DFT results

PET-MAD-S 1.6 (machine-learned potential) predicts that Ga2InAsSb2 in Imm2 (+3% uniaxial strain along [001]) (remark: without LO-TO splitting) has a maximum zone-center phonon frequency (no LO-TO splitting) of 229 cm⁻¹.